CuAgPb2N2O2 in Pm
functional: HSE06
remark: doubtful: it relaxed to a cell whose proportions differ from the given one's by over 8%
volume per atom: 18.8 A^3/atom